Simulation summary

According to DFT-r2SCAN, a C-on-O substitution adjacent to a Ti-on-Zr substitution in monoclinic ZrO₂ [P2₁/c] (charge +4, at a 3-fold site of O, C1 symmetry, local vibrational mode: the 2nd highest of 2, mainly a stretch of O-C) (remark: the structure may be metastable in r2SCAN) has a proportion of the vibrational mode's kinetic energy localised on the carbon of the defect of 0.64 and a fraction of the mode's kinetic energy on one O atom 1.30 Å from the defect C atom of 0.34.

At the DFT-r2SCAN level, a C-on-As substitution adjacent to a H interstitial defect in CuAu-I ordered In₀.₅Ga₀.₅As (In and Ga in alternate (001) planes (the real alloy is mostly random), charge 0, Cs symmetry, local vibrational mode: the 4th highest of 6) (remark: the structure may be metastable in r2SCAN) shows a proportion of the vibrational mode's kinetic energy localised on the carbon of the defect of 0.80, a proportion of the vibrational mode's kinetic energy localised on the hydrogen of the defect of 0.12, a fraction of the mode's kinetic energy on a Ga atom 2.01 Å from the defect's C atom of 0.07 and a polar angle θ of the displacement relative to c (defect C) of 41 degrees.

According to DFT-r2SCAN, O on P's site next to Si on Ga's site in zinc-blende GaP [F-43m] (charge 0, Cs symmetry, local vibrational mode: the 4th highest of 6, in a phonon gap) has a kinetic energy distribution (KED) fraction for one gallium atom in the vicinity of the defect of 0.03 and a vibration angle of the defect's O atom from a ⟨100⟩ direction of 19 degrees.

According to DFT-r2SCAN, an O-on-As substitution adjacent to an Al-site vacancy in AlAs (charge -2, C3v symmetry, local vibrational mode: the 2nd highest of 4) (remark: may lie within the host's longitudinal optical band) has a fractional contribution to the mode's kinetic energy from the largest contributor of 3 aluminum atoms 1.93 Å from the defect's oxygen of 0.19, a fraction of the mode's kinetic energy on an Al atom 1.93 Å from the defect's O (2nd largest fraction among 3 such atoms) of 0.19, a KE(Al)/KE(mode) for Al at 1.93 Å from defect O (3rd highest ratio of 3 such atoms) of 0.18 and a proportion of the vibrational mode's kinetic energy localised on the oxygen of the defect of 0.17.

At the DFT-r2SCAN level, a Si-on-Ga substitution adjacent to an O interstitial in β-Ga₂O₃ (charge +1, at a 4-fold site of Ga and a 3-fold site of O, Cs symmetry, local vibrational mode: the 3rd highest of 5) shows a proportion of the vibrational mode's kinetic energy localised on the silicon of the defect of 0.42, a proportion of the vibrational mode's kinetic energy carried by an O neighbour 1.63 Å away from the Si of the defect (greater share of 2 such neighbours) of 0.27 and a proportion of the vibrational mode's kinetic energy carried by an O neighbour 1.63 Å away from the Si of the defect (lesser share of 2 such neighbours) of 0.26.

According to DFT-r2SCAN, a B-on-In substitution adjacent to a H interstitial defect in InP (charge +1, C3v symmetry, local vibrational mode: the 2nd highest of 10, 2-fold degenerate) has a proportion of the vibrational mode's kinetic energy localised on the boron of the defect of 0.83, a fraction of the mode's kinetic energy on a P atom 1.97 Å from the defect's B atom (largest fraction among 3 such atoms) of 0.05, a kinetic energy fraction of the mode localized on the 2nd largest contributor of the 3 P neighbors at 1.97 Å from the defect B of 0.05 and a mode KE fraction on one P at 1.97 Å from defect B (3rd highest of 3 values) of 0.05.

At the DFT-r2SCAN level, Si on B's site next to interstitial H in cubic BAs [F-43m] (charge 0, C3v symmetry, local vibrational mode: the 2nd highest of 4, a bend or wag of H across its bond to Si, 2-fold degenerate) shows a proportion of the vibrational mode's kinetic energy localised on the hydrogen of the defect of 0.99.

According to DFT-r2SCAN, a Mo-on-W substitution adjacent to a H interstitial defect in 2H-WSe₂ [P6₃/mmc] (2H polytype, at the measured lattice, charge 0, C2v symmetry, local vibrational mode: the highest of 3) has a proportion of the vibrational mode's kinetic energy localised on the hydrogen of the defect of 0.99 and a polar angle θ of the displacement relative to c (defect H) of 90 degrees.

According to DFT-r2SCAN, C on the Si site adjacent to a vanadium-on-Si substitution in 4H-SiC [P6₃mc] (4H polytype, charge -1, C1 symmetry, local vibrational mode: the highest of 5 found about its light atoms, mostly of atoms other than the defect's C, in a phonon gap) (remark: the defect has a further local mode, which wasn't calculated) has a fraction of the mode's kinetic energy on one C atom 1.67 Å from the defect C atom of 0.15, a kinetic energy distribution (KED) fraction for one carbon atom in the vicinity of the defect of 0.13, a fraction of the mode's kinetic energy on one C atom 1.69 Å from the defect C atom of 0.12, a fraction of the mode's kinetic energy on one C atom 1.70 Å from the defect C atom of 0.03, a proportion of the vibrational mode's kinetic energy localised on the carbon of the defect of 0.02 and a fraction of the mode's kinetic energy on one C atom 1.61 Å from the defect C atom of 0.02.

According to DFT-r2SCAN, a Sc-on-Al substitution adjacent to a N interstitial in AlN (charge -1, Cs symmetry, local vibrational mode: the 2nd highest of 2, mainly a stretch of Al-N) (remark: may lie within the host's longitudinal optical band) has a squared amplitude of the normalized mass-weighted eigenvector on one N atom at a distance of 1.48 Å from the defect N of 0.29, a proportion of the vibrational mode's kinetic energy localised on the nitrogen of the defect of 0.29, a kinetic energy distribution (KED) fraction for one aluminum atom in the vicinity of the defect of 0.09, a fraction of the mode's kinetic energy on one Al atom 1.76 Å from the defect N atom of 0.09 and a polar angle θ of the displacement relative to c (defect N) of 65 degrees.

According to DFT-r2SCAN, a Ca-on-Y substitution adjacent to a N-on-O substitution in cubic Y₂O₃ [Ia3̄] (charge +1, C1 symmetry, local vibrational mode: the only one, mainly a stretch of O-N) has a proportion of the vibrational mode's kinetic energy localised on the nitrogen of the defect of 0.55, a fraction of the mode's kinetic energy on one O atom 1.40 Å from the defect N atom of 0.44 and a vibration angle of the defect's N atom from a ⟨110⟩ direction of 10 degrees.

According to DFT-r2SCAN, an As-on-Te substitution adjacent to a P-on-Te substitution in CdTe (charge +2, C1 symmetry, local vibrational mode: the 3rd highest of 5 found about its light atoms) (remark: the defect has a further local mode, which wasn't calculated) has a proportion of the vibrational mode's kinetic energy localised on the phosphorus of the defect of 0.86, a higher of the kinetic energy distribution (KED) fractions for the 2 cadmium atoms 2.59 Å from the defect's phosphorus of 0.04, a kinetic energy fraction of the mode localized on the smaller contributor of the 2 Cd neighbors at 2.59 Å from the defect P of 0.04, a fraction of the mode's kinetic energy on one As atom 2.33 Å from the defect P atom of 0.04 and a vibration angle of the defect's P atom from a ⟨110⟩ direction of 15 degrees.

At the DFT-r2SCAN level, a Si-on-La substitution adjacent to a Si-on-La substitution in hexagonal La₂O₃ [P3̄m1] (charge 0, C1 but nearly Cs symmetry, local vibrational mode: the 3rd highest of 6) shows a proportion of the vibrational mode's kinetic energy carried by the defect Si with the smaller separation from its closest O of 0.46, a fraction of the mode's kinetic energy on one O atom 1.66 Å from the defect Si atom of 0.30, a fraction of the mode's kinetic energy on one O atom 1.67 Å from the defect Si atom of 0.19 and a tilt of the oscillation direction away from the c-axis for the defect's silicon with the smaller separation from its nearest oxygen of 85 degrees.

According to DFT-r2SCAN, Al on Ga's site next to interstitial Be in wurtzite GaN [P63mc] (charge +2, Cs symmetry, local vibrational mode: the highest of 10 found about its light atoms) (remark: further local modes may be missing) has a proportion of the vibrational mode's kinetic energy localised on the beryllium of the defect of 0.63, a proportion of the vibrational mode's kinetic energy carried by an N neighbour 1.67 Å away from the Be of the defect (greater share of 2 such neighbours) of 0.14, a proportion of the vibrational mode's kinetic energy localised on the aluminum of the defect of 0.06, a fraction of the mode's kinetic energy on one N atom 1.83 Å from the defect Al atom of 0.04, a proportion of the vibrational mode's kinetic energy carried by an N neighbour 1.67 Å away from the Be of the defect (lesser share of 2 such neighbours) of 0.03 and a polar angle θ of the displacement relative to c (defect Be) of 87 degrees.

At the DFT-r2SCAN level, an Al-on-Hf substitution adjacent to a N-on-O substitution in o-HfO₂ [Pca2₁] (charge +1, at a 3-fold site of O, C1 symmetry, local vibrational mode: the only one, mainly a stretch of O-N) shows a fraction of the mode's kinetic energy on one O atom 1.43 Å from the defect N atom of 0.50 and a proportion of the vibrational mode's kinetic energy localised on the nitrogen of the defect of 0.49.

According to DFT-r2SCAN, an Al-on-In substitution adjacent to a N-on-O substitution in bixbyite In₂O₃ (charge 0, C1 symmetry, local vibrational mode: the 2nd highest of 3, in a phonon gap) has a proportion of the vibrational mode's kinetic energy localised on the aluminum of the defect of 0.18, a fraction of the mode's kinetic energy on one O atom 2.01 Å from the defect Al atom of 0.12, a fraction of the mode's kinetic energy on one O atom 1.97 Å from the defect Al atom of 0.12, a proportion of the vibrational mode's kinetic energy localised on the nitrogen of the defect of 0.10, a fraction of the mode's kinetic energy on one In atom 2.22 Å from the defect N atom of 0.04 and a fraction of the mode's kinetic energy on one O atom 2.00 Å from the defect Al atom of 0.03.

According to DFT-r2SCAN, a Si-on-Ge substitution in hexagonal GeO₂ (charge 0, C2 symmetry, local vibrational mode: the highest of 10) (remark: may lie within the host's longitudinal optical band) has a proportion of the vibrational mode's kinetic energy localised on the silicon of the defect of 0.24, a proportion of the vibrational mode's kinetic energy carried by an O neighbour 1.62 Å away from the Si of the defect (greater share of 2 such neighbours) of 0.19, a proportion of the vibrational mode's kinetic energy carried by an O neighbour 1.62 Å away from the Si of the defect (lesser share of 2 such neighbours) of 0.16, a proportion of the vibrational mode's kinetic energy carried by an O neighbour 1.63 Å away from the Si of the defect (greater share of 2 such neighbours) of 0.14, a proportion of the vibrational mode's kinetic energy carried by an O neighbour 1.63 Å away from the Si of the defect (lesser share of 2 such neighbours) of 0.10 and a polar angle θ of the displacement relative to c (defect Si) of 29 degrees.

According to DFT-r2SCAN, a C-on-S substitution adjacent to a C-on-S substitution in 2H-MoS₂ (2H polytype, at the measured lattice, charge 0, D3h symmetry, local vibrational mode: the highest of 5, shared by the defect's C and C) has a KE(C)/KE(mode) for one of the defect's two C atoms of 0.47, a modal KE fraction on the other defect C of 0.47, a fraction of the mode's kinetic energy on a Mo atom 2.02 Å from the defect's C atom of 0.02 and an angle between the c axis and the displacement of the other of the two C atoms in the defect of 3 degrees.

According to DFT-r2SCAN, N on O's site in rutile SnO2 [P42/mnm] (charge -1, C2v symmetry, local vibrational mode: the only one, mainly a stretch of Sn-N) has a proportion of the vibrational mode's kinetic energy localised on the nitrogen of the defect of 0.85, a kinetic energy distribution (KED) fraction for one oxygen atom in the vicinity of the defect of 0.07 and a polar angle θ of the displacement relative to c (defect N) of 90 degrees.

At the DFT-r2SCAN level, a C-on-N substitution adjacent to a H interstitial defect in zinc blende BN (charge 0, Cs symmetry, local vibrational mode: the 2nd highest of 2, a bend or wag of H across its bond to C) shows a proportion of the vibrational mode's kinetic energy localised on the hydrogen of the defect of 0.81, a higher of the kinetic energy distribution (KED) fractions for the 2 boron atoms 1.40 Å from the defect's hydrogen of 0.07, a kinetic energy fraction of the mode localized on the smaller contributor of the 2 B neighbors at 1.40 Å from the defect H of 0.07, a proportion of the vibrational mode's kinetic energy localised on the carbon of the defect of 0.04 and a vibration angle of the defect's H atom from a ⟨110⟩ direction of 0 degrees.

According to DFT-r2SCAN, a Sc-site vacancy adjacent to a H interstitial defect in cubic Sc₂O₃ (charge 0, C1 symmetry, local vibrational mode: the 3rd highest of 4, mainly a stretch of O-O) has a squared amplitude of the normalized mass-weighted eigenvector on one O atom at a distance of 1.50 Å from the defect O of 0.50, a proportion of the vibrational mode's kinetic energy localised on the oxygen of the defect of 0.49 and a vibration angle of the defect's O atom from a ⟨110⟩ direction of 8 degrees.

According to DFT-r2SCAN, N on Te's site next to a vacancy of Te in ZnTe [F-43m] (charge +1, Cs symmetry, local vibrational mode: the 4th highest of 6 found about its light atoms, mostly of atoms other than the defect's N) (remark: the structure may be metastable in r2SCAN; further local modes may be missing) has a fraction of the mode's kinetic energy on a Zn atom 1.93 Å from the defect's N atom of 0.29, a higher of the kinetic energy distribution (KED) fractions for the 2 zinc atoms 1.99 Å from the defect's nitrogen of 0.23, a kinetic energy fraction of the mode localized on the smaller contributor of the 2 Zn neighbors at 1.99 Å from the defect N of 0.23 and a fraction of the mode's kinetic energy on a Zn atom 2.01 Å from the defect's N atom of 0.19.

According to DFT-r2SCAN, a N-on-As substitution adjacent to a Si-on-Ga substitution in GaAs (charge -1, Cs symmetry, local vibrational mode: the 4th highest of 5) has a proportion of the vibrational mode's kinetic energy carried by an As neighbour 2.59 Å away from the Si of the defect (lesser share of 2 such neighbours) of 0.02 and a vibration angle of the defect's Si atom from a ⟨111⟩ direction of 11 degrees.

At the DFT-r2SCAN level, a B-on-Si substitution adjacent to a P-on-Si substitution in β-Si₃N₄ [P6₃/m] (charge +1, C1 symmetry, local vibrational mode: the 2nd highest of 2 found about its light atoms, in a phonon gap) (remark: the defect has a further local mode, which wasn't calculated; may lie within the host's longitudinal optical band) shows a fraction of the mode's kinetic energy on one N atom 1.57 Å from the defect B atom of 0.05 and a fraction of the mode's kinetic energy on one N atom 1.67 Å from the defect P atom of 0.05.

According to DFT-r2SCAN, an O-on-F substitution adjacent to an O-on-F substitution in CaF₂ [Fm3̄m] (charge +1, D2h symmetry, local vibrational mode: the 2nd highest of 2) (remark: may lie within the host's longitudinal optical band) has a modal KE fraction on the other defect O of 0.25, a KE(O)/KE(mode) for one of the defect's two O atoms of 0.25, a higher of the kinetic energy distribution (KED) fractions for the 2 calcium atoms 2.31 Å from the defect's oxygen of 0.14, a kinetic energy fraction of the mode localized on the smaller contributor of the 2 Ca neighbors at 2.31 Å from the defect O of 0.14 and an angle between ⟨110⟩ and the displacement of the other of the two O atoms in the defect of 0 degrees.

At the DFT-r2SCAN level, a N-on-O substitution adjacent to an O-site vacancy in ZnO (charge +1, Cs symmetry, local vibrational mode: the 3rd highest of 3 found about its light atoms, mostly of atoms other than the defect's N, in a phonon gap) shows a fraction of the mode's kinetic energy on a Zn atom 1.90 Å from the defect's N atom of 0.17, a higher of the kinetic energy distribution (KED) fractions for the 2 zinc atoms 1.93 Å from the defect's nitrogen of 0.17, a kinetic energy fraction of the mode localized on the smaller contributor of the 2 Zn neighbors at 1.93 Å from the defect N of 0.15 and a fraction of the mode's kinetic energy on a Zn atom 1.87 Å from the defect's N atom of 0.14.

At the DFT-r2SCAN level, an Al substitutional adjacent to a N substitutional in Ge (at the measured lattice, charge -2, Cs symmetry, local vibrational mode: the 4th highest of 5, an asymmetric Ge-Al-Ge stretch) (remark: the cell may be too small) shows a proportion of the vibrational mode's kinetic energy localised on the aluminum of the defect of 0.72, a higher of the kinetic energy distribution (KED) fractions for the 2 germanium atoms 2.55 Å from the defect's aluminum of 0.10, a kinetic energy fraction of the mode localized on the smaller contributor of the 2 Ge neighbors at 2.55 Å from the defect Al of 0.10 and a vibration angle of the defect's Al atom from a ⟨110⟩ direction of 1 degrees.

According to DFT-r2SCAN, an O interstitial adjacent to an O interstitial in ordered Hf₀.₅Zr₀.₅O₂ [Pc] (polar orthorhombic phase, Hf and Zr in alternate (001) planes, charge +2, at a 3-fold site of O, C1 symmetry, local vibrational mode: the highest of 3, mainly a stretch of O-O) (remark: the structure may be metastable in r2SCAN) has a share of the mode's kinetic energy (on the O with the shortest nearest-neighbour distance of the defect's 3) of 0.54 and a squared amplitude of the normalized mass-weighted eigenvector on one O atom at a distance of 1.46 Å from the defect O of 0.44.

At the DFT-r2SCAN level, a B-on-Ge substitution adjacent to a Si-site vacancy in zinc blende Si₀.₅Ge₀.₅ [F4̄3m] (an ordered alloy, charge 0, C3v symmetry, local vibrational mode: the 3rd highest of 3, 2-fold degenerate, in a phonon gap) (remark: may depend on the cell's size and k-points) shows a fraction of the mode's kinetic energy on a Si atom 2.03 Å from the defect's B atom (largest fraction among 3 such atoms) of 0.16, a kinetic energy fraction of the mode localized on the 2nd largest contributor of the 3 Si neighbors at 2.03 Å from the defect B of 0.16, a mode KE fraction on one Si at 2.03 Å from defect B (3rd highest of 3 values) of 0.15, a proportion of the vibrational mode's kinetic energy localised on the boron of the defect of 0.11, a largest single-atom fractional contribution to the kinetic energy of the mode among 6 nearby germanium atoms of 0.04 and a modal KE fraction (nearby Ge, 2nd highest value of 6) of 0.04.